{"formula": "Bi2S2Se", "sg": "Immm, No. 71", "case": "(1 0 0) face, 12.2 Å slab", "xc": "HSE", "average nearest-neighbor distance [Å]": 2.571, "slab thickness between the outermost nuclei [Å]": 10.75, "shortest nearest-neighbor distance [Å]": 2.495}
{"formula": "KTl2Br3", "sg": "Immm, No. 71", "xc": "r²SCAN", "reciprocal of the direction-averaged inverse hole effective mass [m_e]": 0.693}
{"formula": "ζ-Ti4N3", "xc": "HSE", "remark": "doubtful: it includes the strain energy of another functional's geometry", "formation energy [eV per atom]": -1.68}
{"formula": "Ca3Zn2As4", "sg": "C2/m, No. 12", "xc": "GGA-PBEsol", "mean density of states in a window of roughly ±0.2 eV centred on EF [states/eV per atom]": 0.147}
{"formula": "YScO3", "sg": "R-3", "case": "(10-11) surface, 4.5 Å film", "xc": "HSE", "average nearest-neighbor distance [Å]": 2.114, "slab thickness between the outermost nuclei [Å]": 3.010, "shortest nearest-neighbor distance [Å]": 2.090}
{"formula": "V7Pd", "sg": "I4/mmm, No. 139", "case": "Ni_Pd defect, 1 out of 4", "xc": "r²SCAN", "cell parameter a [Å]": 4.211, "unit-cell parameter c [Å]": 11.93, "average bond length at the dopant site (8 nearest neighbors) [Å]": 2.568, "relative change in volume per atom [%]": -0.961}
{"formula": "CoPdP", "sg": "P4/nmm, No. 129", "case": "Ni_Co defect, 1 out of 8", "xc": "r²SCAN", "energy of substitution [eV]": 0.21}
{"formula": "CrPd14Te", "sg": "P4/mmm", "case": "neutral Pd vacancy (site 2 of 5), 32-atom cell, from the pure elements", "xc": "GGA-PBEsol", "formation energy E_f [eV]": 1.46}